Computed values

crystal & symmetry & case & theory & average nearest-neighbour interatomic distance [Å] & mean distance d$_{avg}$ of the 4 nearest atoms from the Mn site [Å] \\
\hline
spinel manganese thiochromite & Fd$\bar{3}$m, No. 227 & at the lattice parameters of HgCr$_{2}$S$_{4}$ & PBE & 2.455 & 2.450 \\